{"formula": "gaseous MoO2", "case": "name: molybdenum dioxide", "xc": "PBE0-D3(BJ)//ωB97X-D3(BJ)", "remark": "not checked against measurements", "first vertical ionization energy [eV]": 8.85, "EA_v [eV]": 1.77, "adiabatic EA [eV]": 2.06, "vertical photodetachment energy of the anion [eV]": 2.29}
{"formula": "NiAl", "sg": "Pm-3m", "case": "Pd on Ni's site", "xc": "RPBE on r2SCAN geometries", "remark": "not checked against measurements", "solution energy of Pd relative to bulk Pd and bulk Ni [eV]": -0.21}
{"formula": "Mo(C2H4)I3* fragmentation step giving MoI3* + C2H4* on an Mo(110) slab", "xc": "RPBE//rev-vdW-DF2", "remark": "the barrier may be far too high, as the path may not begin at the reactant's lowest pose; only an estimate, as no saddle converged", "ETS − EIS, with the adsorbed reactant as initial state [eV]": 0.53}
{"formula": "alpha-quartz silicon(IV) oxide", "sg": "P3221", "case": "(Al_Si–F_i) defect complex, charge +1, spin 1/2, about C1 symmetry, nucleus: O with 2 Si at 1.59 to 1.63 Å, 2.62 Å from the atom with the most spin", "xc": "HSE", "remark": "a lower, rearranged state exists; HSE06, which gave the structure, may spread the hole too far", "isotropic ¹⁷O hyperfine constant A_iso [MHz]": -0.63, "b(¹⁷O) in A∥ = a + 2b [MHz]": -3.90, "CQ(¹⁷O) [MHz]": -5.21, "η_EFG": 0.13, "local spin population from Voronoi analysis [electrons]": 0.020, "p-projected spin magnetization within the atom's PAW sphere [electrons]": 0.019}
{"formula": "C substituting for Si at the coincidence interface of B20 CoSi(001) with O-terminated α-quartz SiO2(0001)", "case": "one solute atom per 1.54 nm², matched at 8:7 surface cells, rotated by 0°, SiO2 strained by 2.9% and 1.8%", "xc": "RPBE", "remark": "the same calculation in r2SCAN missed its lab check; an idealized interface, with no sites tried inside the SiO2; the partner has distorted; the host has moments that may be an artifact; the interface was relaxed in a higher electronic state; the conductor would break within itself first; the fracture surfaces are metastable; the bare oxygen-rich face may have a lower form", "solute-induced change in the work of separation per solute atom in the Rice-Wang model, solute on the CoSi side after fracture (negative = embrittling) [eV]": -1.38}
{"formula": "the gas-phase reaction GaH2(NEt2) → GaH2 + NEt2", "xc": "PBE0-D3(BJ)", "initial-state Ga-N bond length for the ligand that is lost [Å]": 1.811, "total Wiberg-Mayer bond index to the leaving ligand": 1.09, "relaxed force constant of the bond that breaks [N/m]": 374, "QTAIM charge of the leaving ligand in the reactant [e]": -0.51, "electronic dissociation energy to unrelaxed fragments [kJ mol⁻¹]": 353}
{"formula": "IGZO", "sg": "R3m", "case": "Ge_Zn defect", "xc": "DD-RSH-CAM", "remark": "a further charge may be stable", "highest stable charge state [e]": 2, "lowest stable net charge [e]": 0.00}
{"formula": "non-crystalline Al2O3 with 7.2 surface OH groups per square nanometer", "case": "reaction [C4H9O3P]H* + Mo(NtBu)2(NMe2)2 → [C4H9O3P]Mo(NtBu)2(NMe2)* + HNMe2 (Mo(NtBu)2(NMe2)2 = bis(tert-butylimido)bis(dimethylamido)molybdenum) at a full inhibitor layer of butylphosphonic acid (bound by BuPO3H2 + OH* → PC4H10O3* + H2O; 5.4 per nm²), 1.11 nm² supercell, gas pressure 10 Pa", "xc": "transition-state theory on rev-vdW-DF2//r2SCAN+rVV10", "remark": "not checked against measurements; crowded by its periodic images; one patch of a glass that a learned potential made; the reference layer relaxed to a lower form; the slab has a lower form; with estimated vibrations", "Arrhenius activation energy Ea with the adsorbed state as initial state, T = 250 °C [eV]": 1.13, "base-10 logarithm of the unimolecular rate constant from the adsorbed state in s⁻¹ at 250 °C": 1.6}